Calculated properties

compound & space group & theory & result \\
\hline
SrGe$_{4}$ & P2$_{1}$/m, monoclinic & r2SCAN+rVV10 & density 5.03 g/cm³; energy above competing phases 98 meV/atom; cohesive energy 3.90 eV/atom \\
IrSF & C2/m & r2SCAN+rVV10 & density 9.76 g/cm³; energy above competing phases -41 meV/atom; cohesive energy 4.90 eV/atom \\
Mg2InC & P3m1 & DFT (r2SCAN) & density 3.74 g/cm³; energy above competing phases 49 meV/atom; cohesive energy 3.41 eV/atom; states at Fermi level 0.29 per eV per atom \\
Si2S5 & P1 & r2SCAN+rVV10 & density 2.11 g/cm³; energy above competing phases 9 meV/atom; cohesive energy 4.21 eV/atom \\
ZrMoO4 & P21/c & DFT (r2SCAN) & density 6.11 g/cm³; energy above competing phases 50 meV/atom \\
AlY$_{3}$Sb$_{4}$ & Cmmm, orthorhombic & r2SCAN+rVV10 & density 5.72 g/cm³; energy above competing phases 192 meV/atom; cohesive energy 4.42 eV/atom; states at Fermi level 0.15 per eV per atom \\
BeSc$_{2}$C$_{2}$ & I4/mmm, tetragonal & r2SCAN+rVV10 & density 3.24 g/cm³; energy above competing phases 76 meV/atom; cohesive energy 6.06 eV/atom; states at Fermi level 0.31 per eV per atom \\
NiMg$_{3}$O$_{4}$ & Pm$\bar{3}$m, cubic & r2SCAN+U & density 4.38 g/cm³; energy above competing phases -5 meV/atom \\